1. Gd11Y5O24 [C2], V_Y^0, Wyck. 2b, frac. coords. 0 0.93 0.5, Y-rich environment: r²SCAN formation energy E_f 13.7 eV